Computed values

According to SevenNet-l3i5 (machine-learned potential), orthorhombic Zn5Hf3 (space group Pmmm) has a ΔHf of -0.16 eV per atom.

According to HSE06+D3(BJ), NbMoSe4 (space group Pmmn) (remark: doubtful: it includes the strain energy of another functional's geometry) has a ΔHf of -0.82 eV per atom.

According to PBEsol, monoclinic BiKSTe (space group Cm) has a ΔHf of -0.61 eV per atom.

According to HSE06, KAu2PO4 (space group I-42m) (remark: doubtful: it includes the strain energy of another functional's geometry) has a ΔHf of -1.22 eV per atom.

At the BEEF-vdW level, orthorhombic In4AgNi7 (space group Imm2) (remark: doubtful: it includes the strain energy of another functional's geometry) shows a ΔHf of 0.05 eV per atom.

According to WC, monoclinic Mg6SiGe3 (space group Cm) (remark: doubtful: it includes the strain energy of another functional's geometry) has a ΔHf of -0.16 eV per atom.

At the PET-MAD-S 1.6+D3(BJ) (machine-learned potential) level, monoclinic MgSr2Cl6 (space group C2/m) shows a ΔHf of -2.64 eV per atom.

According to HSE06, tetragonal ZnCrTa2 (space group P4/mmm) has a ΔHf of 0.16 eV per atom.

At the SevenNet-0 (machine-learned potential) level, NaTi2Cl6 (space group P-31m) shows a ΔHf of -1.69 eV per atom.

At the optB88-vdW level, monoclinic Al5IrTa2 (space group C2/m) (remark: doubtful: it includes the strain energy of another functional's geometry) shows a ΔHf of -0.26 eV per atom.

At the PBEsol level, DyRu2BP (space group Cmcm) shows a ΔHf of -0.72 eV per atom.

At the PBEsol level, cubic Pt6Ti2B (space group Fm-3m) shows a ΔHf of -0.59 eV per atom.

According to LDA, Cs2ZnSi (space group Cmcm) (remark: doubtful: it includes the strain energy of another functional's geometry) has a ΔHf of 0.01 eV per atom.

According to PBEsol, tetragonal Ta3As2 (space group P4/m) has a ΔHf of -0.45 eV per atom.

According to BEEF-vdW, monoclinic Al7P6Sb (space group Cm) (remark: doubtful: it includes the strain energy of another functional's geometry) has a ΔHf of -0.55 eV per atom.

At the PET-OMat-S (machine-learned potential) level, rhombohedral PbHg4Te5 (space group R-3m) shows a ΔHf of -0.07 eV per atom.